First-principles data

## PbTe2 (Pa-3)
PET-OMat-S (machine-learned potential) results
cell volume per atom: 39.4 A^3/atom

## Si1 Zr2 (I4/mmm)
r²SCAN results
volumetric mass density: 5.976 g/cm3
average nearest-neighbor distance: 2.771 angstrom
a-axis lattice constant: 3.912 angstrom
c: 15.29 angstrom
shortest interatomic distance involving Zr: 2.766 angstrom
experiment: Si1 Zr2 (C16, I4/mcm): density 6 g/cm³